Task: estimate the PBEsol+SOC result for Co3Al2Si (P4/mmm, No. 123) (antiferromagnetic order between adjacent (100) planes).
Answer: calculated band gap 0.00 eV

Q: What does SevenNet-l3i5 (machine-learned potential) give for MgAg6Al (P4/mmm) (remark: without LO-TO splitting)?
A: The top optical phonon is 216 cm-1.

Q: What does PET-OMat-S (machine-learned potential) give for Ni5Pd (P4/mmm, No. 123)?
A: The shear modulus (Hill average) is 82.11 GPa, the Young's modulus (Hill average) is 216.0 GPa, the elastic constant C11 is 318.0 GPa, the elastic constant C12 is 106.0 GPa, the elastic constant C13 is 165.5 GPa and the elastic constant C33 is 245.3 GPa.

Q: What does optB88-vdW give for AuInO2 (P63/mmc)?
A: The volume is 15.4 Å³/atom.